Computed values

## 4H-carborundum, gallium-oxygen pair (Ga_Si–O_C), ground-state structure at each charge state q
r2SCAN results
remark: not checked against measurements
trace of the relaxation volume tensor for q = -1, EF at the VBM: 6.7 Å3
relaxation volume ΔV_rel of the -1 charge state, Fermi energy at the conduction band edge: 6.4 Å3
slope of defect formation energy vs. (001) biaxial tensile strain, charge state -1, Fermi level at VBM: -113 meV/%
strain sensitivity of the defect formation energy under [100] uniaxial tensile stress, signed minimum over orientations (q = -1, Fermi level at VBM): -137 meV/%
upper limit over orientations of the formation energy vs. tensile strain slope, uniaxial stress along [100], charge -1, Fermi energy at the valence band edge: 37 meV/%

## columbium (Nb), palladium-vacancy pair (Pd_Nb–V_Nb), minimum-energy geometry along the jump path
PBEsol results
remark: this method missed its lab check
V_rel: -11.3 Å3

## iridium monosilicide (IrSi) [Pnma, orthorhombic], one Br atom captured by the Si monovacancy, Br with 6 Ir and 4 Si neighbors
r2SCAN results
remark: rough, from a coarse k-mesh
V_rel: 8.6 Å3

## gallium monophosphide (GaP), magnesium-oxygen pair (Mg_Ga–O_P), ground-state structure at each charge state q
HSE06 results
remark: not checked against measurements
trace of the relaxation volume tensor for q = -2, EF at the VBM: -8.9 Å3
relaxation volume ΔV_rel of the -2 charge state, Fermi energy at the conduction band edge: -2.6 Å3
biaxial strain coefficient of the defect formation energy ((001) plane, tensile positive), lowest value over all orientations, charge state -2, Fermi energy at the valence-band edge: 14 meV/%
largest (most positive) strain derivative of the formation energy among defect orientations, (001) biaxial tension, charge state -2, Fermi level at the valence band maximum: 139 meV/%
strain sensitivity of the defect formation energy under [110] uniaxial tensile stress, signed minimum over orientations (q = -2, Fermi level at VBM): -43 meV/%
upper limit over orientations of the formation energy vs. tensile strain slope, uniaxial stress along [110], charge -2, Fermi energy at the valence band edge: 87 meV/%

## tungsten silicide (WSi2) [I4/mmm, tetragonal], interstitial carbon diffusion, at the highest-energy saddle point for 3D diffusion, C coordinated by 4 Si and 4 W
r2SCAN results
remark: rough, from a coarse k-mesh
V_rel: 5.8 Å3

## elemental silicon (Si), tellurium-zinc pair (Te_Si–Zn_Si), ground-state structure at each charge state q
DD-r²SCAN results
relaxation volume in charge state 0: 13.7 Å3
strain derivative of the formation energy in charge state 0 under tensile biaxial strain in the (001) plane: -107 meV/%
lowest slope of formation energy vs. tensile strain among defect orientations, uniaxial stress along [110], charge 0: -56 meV/%
dE_f/dε for uniaxial stress ∥ [110] (ε > 0 in tension, q = 0, max. over orientations): -45 meV/%

## Si2N2O [Cmc21], F on O's site next to F on O's site, in its lowest form at each charge
HSE06 results
remark: the pair may not be bound; not checked against measurements
trace of the relaxation volume tensor for q = -2, EF at the VBM: -8.3 Å3
relaxation volume ΔV_rel of the -2 charge state, Fermi energy at the conduction band edge: -26.9 Å3
slope of defect formation energy vs. (001) biaxial tensile strain, charge state -2, Fermi level at VBM: 253 meV/%
strain sensitivity of the charged-state formation energy at the VBM, q = -2, uniaxial tensile stress along [100], signed per unit tensile strain: 156 meV/%

## monoclinic HfO2 [P21/c], Nb on Hf's site next to Y on Hf's site, in its lowest form at each charge
HSEsol results
remark: not checked against measurements
trace of the relaxation volume tensor for q = +1, EF at the VBM: 1.6 Å3
relaxation volume ΔV_rel of the +1 charge state, Fermi energy at the conduction band edge: 3.4 Å3

## zinc-blende GaAs [F-43m], Mg on Ga's site next to N on As's site, in its lowest form at each charge
DD-r²SCAN results
trace of the relaxation volume tensor for q = -1, EF at the VBM: -23.5 Å3
relaxation volume ΔV_rel of the -1 charge state, Fermi energy at the conduction band edge: -41.6 Å3
slope of defect formation energy vs. (001) biaxial tensile strain, charge state -1, Fermi level at VBM: 126 meV/%
strain sensitivity of the defect formation energy under [110] uniaxial tensile stress, signed minimum over orientations (q = -1, Fermi level at VBM): 52 meV/%
upper limit over orientations of the formation energy vs. tensile strain slope, uniaxial stress along [110], charge -1, Fermi energy at the valence band edge: 72 meV/%

## wurtzite AlN [P63mc], Sc on Al's site next to Ti on Al's site, in its lowest form at each charge
HSE06 results
remark: not checked against measurements
trace of the relaxation volume tensor for q = -1, EF at the VBM: 13.4 Å3
relaxation volume ΔV_rel of the -1 charge state, Fermi energy at the conduction band edge: 6.4 Å3
slope of defect formation energy vs. (001) biaxial tensile strain, charge state -1, Fermi level at VBM: -509 meV/%
strain sensitivity of the defect formation energy under [100] uniaxial tensile stress, signed minimum over orientations (q = -1, Fermi level at VBM): -182 meV/%
upper limit over orientations of the formation energy vs. tensile strain slope, uniaxial stress along [100], charge -1, Fermi energy at the valence band edge: -178 meV/%

## θ-aluminum(III) oxide, interstitial zirconium, minimum-energy geometry along the jump path
HSE06 results
remark: a rival form or path lies close; not checked against measurements
trace of the relaxation volume tensor for q = +2, EF at the VBM: 24.8 Å3
relaxation volume ΔV_rel of the +2 charge state, Fermi energy at the conduction band edge: 39.3 Å3

## HfSiO4 [I41/amd], F on O's site next to La on Hf's site, in its lowest form at each charge
HSEsol results
remark: not checked against measurements
relaxation volume in charge state 0: 16.8 Å3
strain derivative of the formation energy in charge state 0 under tensile biaxial strain in the (001) plane: -330 meV/%
lowest slope of formation energy vs. tensile strain among defect orientations, uniaxial stress along [100], charge 0: -168 meV/%
dE_f/dε for uniaxial stress ∥ [100] (ε > 0 in tension, q = 0, max. over orientations): -143 meV/%

## rhombohedral perovskite lanthanum aluminium oxide, interstitial cobalt, minimum-energy geometry along the jump path
HSE06 results
remark: rough, as the host's stress is far from linear; a rival form or path lies close; depends on the cell's size; not checked against measurements
relaxation volume in charge state 0: 12.5 Å3

## BN [F-43m], Zr on B's site next to a vacancy of B, in the lowest form on its migration path
HSE06 results
remark: not checked against measurements
trace of the relaxation volume tensor for q = -2, EF at the VBM: 16.4 Å3
relaxation volume ΔV_rel of the -2 charge state, Fermi energy at the conduction band edge: 15.3 Å3

## beta-Ga2O3 [C2/m], Be on Ga's site next to Ca on Ga's site, in its lowest form at each charge
r2SCAN results
remark: not checked against measurements
trace of the relaxation volume tensor for q = -1, EF at the VBM: 4.5 Å3
relaxation volume ΔV_rel of the -1 charge state, Fermi energy at the conduction band edge: -2.7 Å3

## cubic Y2O3 [Ia-3], Hf on Y's site next to a vacancy of Y, in the lowest form on its migration path
PBEsol results
remark: a rival form or path lies close; not checked against measurements
trace of the relaxation volume tensor for q = -2, EF at the VBM: 2.3 Å3
relaxation volume ΔV_rel of the -2 charge state, Fermi energy at the conduction band edge: -5.9 Å3

## zirconium(III) nitride (ZrN) [Fm-3m, cubic], one S atom captured by the Zr monovacancy, nearest neighbors of S: 1 N
r2SCAN results
remark: rough, from a coarse k-mesh
V_rel: 6.4 Å3

## zinc blende boron monoarsenide, titanium atom occupying a boron lattice site, ground-state structure at each charge state q
HSE06 results
remark: not checked against measurements
trace of the relaxation volume tensor for q = -1, EF at the VBM: 20.7 Å3
relaxation volume ΔV_rel of the -1 charge state, Fermi energy at the conduction band edge: 21.8 Å3
slope of defect formation energy vs. (001) biaxial tensile strain, charge state -1, Fermi level at VBM: -287 meV/%
strain sensitivity of the charged-state formation energy at the VBM, q = -1, uniaxial tensile stress along [110], signed per unit tensile strain: -141 meV/%

## copper dialuminide (CuAl2) [I4/mcm, tetragonal], Cl at a vacancy of Al near Al on Cu's site
r2SCAN results
defect relaxation volume (192-site supercell): 22.9 Å3
shortest defect–Al distance: 2.38 Å

## gallium mononitride (GaN), sulfur-vacancy pair (S_N–V_Ga), ground-state structure at each charge state q
DD-r²SCAN results
remark: not checked against measurements
relaxation volume in charge state 0: 9.2 Å3
strain derivative of the formation energy in charge state 0 under tensile biaxial strain in the (001) plane: -172 meV/%
lowest slope of formation energy vs. tensile strain among defect orientations, uniaxial stress along [100], charge 0: -73 meV/%
dE_f/dε for uniaxial stress ∥ [100] (ε > 0 in tension, q = 0, max. over orientations): -29 meV/%

## titanium disilicide (TiSi2) [Fddd, orthorhombic], one I atom captured by the Ti monovacancy, I coordination: 4 Ti + 10 Si, one Si atom shifted from Si site to Ti site
r2SCAN results
remark: rough, from a coarse k-mesh
V_rel: 15.4 Å3

## hexagonal lanthanum sesquioxide [P-3m1, trigonal], yttrium-vacancy pair (Y_La–V_O), ground-state structure at each charge state q
HSE06 results
remark: not checked against measurements
trace of the relaxation volume tensor for q = +2, EF at the VBM: -2.2 Å3
relaxation volume ΔV_rel of the +2 charge state, Fermi energy at the conduction band edge: -0.5 Å3
slope of defect formation energy vs. (001) biaxial tensile strain, charge state +2, Fermi level at VBM: 102 meV/%
strain sensitivity of the charged-state formation energy at the VBM, q = +2, uniaxial tensile stress along [100], signed per unit tensile strain: 17 meV/%

## indium monophosphide (InP), rhodium atom occupying an indium lattice site, ground-state structure at each charge state q
HSE06 results
trace of the relaxation volume tensor for q = +1, EF at the VBM: -15.8 Å3
relaxation volume ΔV_rel of the +1 charge state, Fermi energy at the conduction band edge: -1.6 Å3
biaxial strain coefficient of the defect formation energy ((001) plane, tensile positive), lowest value over all orientations, charge state +1, Fermi energy at the valence-band edge: 29 meV/%
largest (most positive) strain derivative of the formation energy among defect orientations, (001) biaxial tension, charge state +1, Fermi level at the valence band maximum: 80 meV/%
strain sensitivity of the defect formation energy under [110] uniaxial tensile stress, signed minimum over orientations (q = +1, Fermi level at VBM): -16 meV/%
upper limit over orientations of the formation energy vs. tensile strain slope, uniaxial stress along [110], charge +1, Fermi energy at the valence band edge: 45 meV/%

## ordered Hf0.5Zr0.5O2 [Pc, monoclinic], yttrium-vacancy pair (Y_Hf–V_O), ordered alloy, ground-state structure in each charge state
DD-r²SCAN results
remark: not checked against measurements
relaxation volume in charge state 0: 4.6 Å3

## monoclinic ZrO2 [P21/c], Sc on Zr's site next to Ta on Zr's site, in its lowest form at each charge
HSE06 results
remark: not checked against measurements
trace of the relaxation volume tensor for q = -1, EF at the VBM: -2.6 Å3
relaxation volume ΔV_rel of the -1 charge state, Fermi energy at the conduction band edge: -2.1 Å3

## gallium(III) antimonide (GaSb), vacancy-hydrogen pair (V_Ga–H_i), ground-state structure at each charge state q
DD-r²SCAN results
remark: not checked against measurements
trace of the relaxation volume tensor for q = -1, EF at the VBM: -11.5 Å3
relaxation volume ΔV_rel of the -1 charge state, Fermi energy at the conduction band edge: -34.7 Å3
biaxial strain coefficient of the defect formation energy ((001) plane, tensile positive), lowest value over all orientations, charge state -1, Fermi energy at the valence-band edge: 20 meV/%
largest (most positive) strain derivative of the formation energy among defect orientations, (001) biaxial tension, charge state -1, Fermi level at the valence band maximum: 58 meV/%
strain sensitivity of the defect formation energy under [110] uniaxial tensile stress, signed minimum over orientations (q = -1, Fermi level at VBM): -6 meV/%
upper limit over orientations of the formation energy vs. tensile strain slope, uniaxial stress along [110], charge -1, Fermi energy at the valence band edge: 48 meV/%

## niobium subnitride (Nb2N) [P-31m, trigonal], interstitial chlorine diffusion, resting configuration: Cl on an N site, N pushed out, highest-energy saddle for in-plane (001) diffusion, Cl bonded to 6 Nb and 4 N
r2SCAN results
remark: rough, from a coarse k-mesh
V_rel: 15.1 Å3

## rock salt tantalum(IV) carbide [Fm-3m, cubic], niobium atom occupying a tantalum lattice site
RPBE results
remark: not checked against measurements
V_rel: 0.2 Å3
dE_f/dε for biaxial strain in the (001) plane, tension positive: -5 meV/%
dE_f/dε (uniaxial stress ∥ [100], tensile ε > 0): -2 meV/%

## cubic scandium sesquioxide, nitrogen-vacancy pair (N_O–V_O), ground-state structure at each charge state q
HSE06 results
remark: not checked against measurements
trace of the relaxation volume tensor for q = -1, EF at the VBM: 3.3 Å3
relaxation volume ΔV_rel of the -1 charge state, Fermi energy at the conduction band edge: 2.0 Å3
biaxial strain coefficient of the defect formation energy ((001) plane, tensile positive), lowest value over all orientations, charge state -1, Fermi energy at the valence-band edge: -52 meV/%
largest (most positive) strain derivative of the formation energy among defect orientations, (001) biaxial tension, charge state -1, Fermi level at the valence band maximum: -31 meV/%
strain sensitivity of the defect formation energy under [110] uniaxial tensile stress, signed minimum over orientations (q = -1, Fermi level at VBM): -28 meV/%
upper limit over orientations of the formation energy vs. tensile strain slope, uniaxial stress along [110], charge -1, Fermi energy at the valence band edge: -8 meV/%

## IrO2 [P42/mnm], He trapped at a vacancy of O, He next to 5 O and 2 Ir
r2SCAN results
remark: rough, from a coarse k-mesh
V_rel: -0.5 Å3

## α-quartz silicon(IV) oxide [P3_221, trigonal], nitrogen-lithium pair (N_O–Li_i), ground-state structure at each charge state q
HSE06 results
remark: not checked against measurements
relaxation volume in charge state 0: 12.6 Å3
strain derivative of the formation energy in charge state 0 under tensile biaxial strain in the (001) plane: -57 meV/%
lowest slope of formation energy vs. tensile strain among defect orientations, uniaxial stress along [100], charge 0: -38 meV/%
dE_f/dε for uniaxial stress ∥ [100] (ε > 0 in tension, q = 0, max. over orientations): -22 meV/%

## bixbyite In2O3 [Ia-3], F on O's site next to Zn on In's site, in its lowest form at each charge
r2SCAN results
remark: not checked against measurements
trace of the relaxation volume tensor for q = +1, EF at the VBM: -3.4 Å3
relaxation volume ΔV_rel of the +1 charge state, Fermi energy at the conduction band edge: 2.0 Å3